Q: What does HSE06 on r2SCAN geometries give for an O atom (bonded to 2 In and 1 Ga; 2.76 Å from the defect) at an O vacancy holding two H (charge +2; as one H on metal and a hydroxyl; the missing O was bonded to 1 In and 2 Ga; nearest metals Ga at 1.7 Å, Ga at 2.2 Å, In at 2.4 Å, In at 3.2 Å and Ga at 3.4 Å) in indium gallium oxide (amorphous, 3 In per 1 Ga) (remark: such values missed their lab check; a learned potential made the glass; includes a lasting rearrangement of the glass)?
A: The ¹⁷O quadrupole coupling constant (C_Q) is 4.96 MHz.

Q: What does HSE06 on r2SCAN geometries give for an O atom (bonded to 2 In, 1 Ga and 1 Zn; 3.41 Å from the defect) at interstitial H (charge -1; as a hydroxyl; nearest metals Ga at 2.3 Å, Ga at 2.4 Å, Ga at 3.0 Å, Ga at 3.0 Å and Ga at 3.1 Å) in reduced-density amorphous InGaZnO$_4$ (ρ = 5.53 g cm⁻³) (remark: such values missed their lab check; a learned potential made the glass; metals trap two of the electrons, and in HSE06 such forms are almost never as stable as charge +1; includes a lasting rearrangement of the glass)?
A: The ¹⁷O quadrupole coupling constant (C_Q) is -2.85 MHz.

Q: What does LAK on r2SCAN geometries give for an O atom (bonded to 3 In and 1 Zn; 3.08 Å from the defect) at an O vacancy (charge 0; the missing O was bonded to 1 In and 3 Zn; nearest metals In at 1.5 Å, Zn at 1.7 Å, Zn at 2.4 Å, Zn at 2.4 Å and In at 3.4 Å) in amorphous In-Zn oxide (In:Zn = 1:1) (remark: such values missed their lab check; a learned potential made the glass)?
A: The ¹⁷O quadrupole coupling constant (C_Q) is -0.90 MHz.

Task: estimate the r²SCAN result for an O atom (bonded to 1 In, 1 Ga and 1 Zn; 3.44 Å from the defect) at interstitial H (charge -1; as H on metal; nearest metals Zn at 1.7 Å, Zn at 1.8 Å, Zn at 1.9 Å, In at 3.3 Å and In at 3.3 Å) in amorphous In-Ga-Zn oxide (In:Ga:Zn = 5:1:3) (remark: such values missed their lab check; a learned potential made the glass; usually not the lowest form at this charge).
Answer: ¹⁷O quadrupole coupling constant (C_Q) 4.73 MHz and EFG asymmetry parameter η 0.34

Q: What does r²SCAN give for an O atom (bonded to 2 In and 1 Zn; 3.71 Å from the defect) at an O vacancy holding one H (charge +1; as H on metal; the missing O was bonded to 3 In and 1 Zn; nearest metals Zn at 2.1 Å, In at 2.1 Å, In at 2.6 Å, In at 3.1 Å and In at 3.2 Å) in indium zinc oxide (amorphous, 1 In per 2 Zn) (remark: such values missed their lab check; a learned potential made the glass)?
A: The ¹⁷O quadrupole coupling constant (C_Q) is 4.21 MHz and the EFG asymmetry parameter η is 0.37.

Task: estimate the r²SCAN result for an O atom (bonded to 2 In and 1 Ga; 2.73 Å from the defect) at interstitial H (charge -1; as H on metal; nearest metals In at 1.9 Å, In at 2.0 Å, Ga at 2.6 Å, In at 2.9 Å and Ga at 3.4 Å) in indium gallium oxide (amorphous, 1 In per 1 Ga) (remark: such values missed their lab check; a learned potential made the glass; usually not the lowest form at this charge; includes a lasting rearrangement of the glass).
Answer: ¹⁷O quadrupole coupling constant (C_Q) 4.33 MHz and EFG asymmetry parameter η 0.47

Q: What does LAK on r2SCAN geometries give for an O atom (bonded to 3 In and 1 Ga; 2.70 Å from the defect) at an O vacancy (charge +2; the missing O was bonded to 3 In and 1 Ga; nearest metals In at 2.2 Å, In at 2.4 Å, Ga at 2.6 Å, In at 2.8 Å and In at 3.8 Å) in amorphous In-Ga-Zn oxide (In:Ga:Zn = 4:1:1) (remark: such values missed their lab check; a learned potential made the glass)?
A: The ¹⁷O quadrupole coupling constant (C_Q) is 3.55 MHz.

Task: estimate the LAK on r2SCAN geometries result for an O atom (bonded to 1 In, 1 Ga and 1 Zn; 3.59 Å from the defect) at an O vacancy (charge 0; the missing O was bonded to 1 In and 2 Zn; nearest metals In at 1.8 Å, Zn at 1.8 Å, Zn at 2.2 Å, Zn at 2.8 Å and In at 3.4 Å) in a-InGaZnO (In:Ga:Zn = 1:1:2) (remark: such values missed their lab check; a learned potential made the glass).
Answer: ¹⁷O quadrupole coupling constant (C_Q) 4.03 MHz

Q: What does LAK on r2SCAN geometries give for an O atom (bonded to 2 Ga and 1 Zn; 2.58 Å from the defect) at an O vacancy holding one H (charge -1; as H on metal; the missing O was bonded to 3 Ga; nearest metals Ga at 1.4 Å, Ga at 1.6 Å, Ga at 2.2 Å, Ga at 3.4 Å and Zn at 3.4 Å) in gallium zinc oxide (amorphous, 2 Ga per 1 Zn) (remark: such values missed their lab check; a learned potential made the glass; metals trap two of the electrons, and in HSE06 such forms are almost never as stable as charge +1)?
A: The ¹⁷O quadrupole coupling constant (C_Q) is 5.40 MHz.

Q: What does LAK on r2SCAN geometries give for an O atom (bonded to 3 In and 1 Ga at 1.85 to 2.53 Å) in a-InGaZnO (In:Ga:Zn = 1:2:1) (defect-free, quenched sample 2) (remark: such values missed their lab check; a learned potential made the glass; the sign means little, as η is near 1)?
A: The ¹⁷O quadrupole coupling constant (C_Q) is 3.63 MHz.

Task: estimate the HSE06 on r2SCAN geometries result for an O atom (bonded to 3 In and 1 Zn; to 2 In and 1 Zn without the defect; 3.26 Å from the defect) at interstitial H (charge -1; as a hydroxyl; nearest metals Zn at 2.3 Å, Ga at 2.3 Å, Zn at 2.6 Å, Zn at 2.7 Å and In at 2.7 Å) in a-InGaZnO (In:Ga:Zn = 4:2:3) (remark: such values missed their lab check; a learned potential made the glass; metals trap two of the electrons, and in HSE06 such forms are almost never as stable as charge +1; the sign means little, as η is near 1).
Answer: ¹⁷O quadrupole coupling constant (C_Q) -3.39 MHz

Q: What does r²SCAN give for an O atom (bonded to 2 In, 1 Ga and 1 Zn; 3.05 Å from the defect) at an O vacancy holding one H (charge +1; as H on metal; the missing O was bonded to 1 In and 3 Zn; nearest metals Zn at 1.8 Å, In at 2.1 Å, Zn at 2.4 Å, Zn at 2.4 Å and In at 3.6 Å) in a-InGaZnO (In:Ga:Zn = 5:1:6) (remark: such values missed their lab check; a learned potential made the glass)?
A: The ¹⁷O quadrupole coupling constant (C_Q) is 1.78 MHz and the EFG asymmetry parameter η is 0.79.

Task: estimate the r²SCAN result for an O atom (bonded to 2 In, 1 Ga and 1 Zn; 3.21 Å from the defect) at an O vacancy holding one H (charge -1; as H on metal; the missing O was bonded to 1 In and 2 Ga; nearest metals Ga at 1.8 Å, In at 2.1 Å, Ga at 2.7 Å, In at 3.2 Å and Zn at 3.3 Å) in a-InGaZnO (In:Ga:Zn = 2:1:1) (remark: such values missed their lab check; a learned potential made the glass; it may ionize in a larger cell; metals trap two of the electrons, and in HSE06 such forms are almost never as stable as charge +1; includes a lasting rearrangement of the glass).
Answer: ¹⁷O quadrupole coupling constant (C_Q) -2.50 MHz and EFG asymmetry parameter η 0.15

Q: What does HSE06 on r2SCAN geometries give for an O atom (bonded to 1 Ga and 3 Zn; 3.87 Å from the defect) at interstitial H (charge -1; as H on metal; nearest metals Zn at 1.7 Å, Zn at 1.8 Å, Ga at 2.5 Å, Zn at 3.1 Å and Ga at 3.3 Å) in gallium zinc oxide (amorphous, 1 Ga per 1 Zn) (remark: such values missed their lab check; a learned potential made the glass; usually not the lowest form at this charge)?
A: The ¹⁷O quadrupole coupling constant (C_Q) is -3.38 MHz.

Q: What does r2SCAN with semicore states give for an O atom (bonded to 1 In, 1 Ga and 1 Zn at 1.85 to 2.12 Å) in a-InGaZnO (In:Ga:Zn = 2:1:3) (defect-free, quenched sample 1) (remark: such values missed their lab check; a learned potential made the glass)?
A: The ¹⁷O quadrupole coupling constant (C_Q) is 4.33 MHz.

Task: estimate the r2SCAN with semicore states result for an O atom (bonded to 2 Ga and 2 Zn at 1.90 to 2.15 Å) in gallium zinc oxide (amorphous, 1 Ga per 5 Zn) (defect-free, quenched sample 1) (remark: such values missed their lab check; a learned potential made the glass; the sign means little, as η is near 1).
Answer: ¹⁷O quadrupole coupling constant (C_Q) -2.76 MHz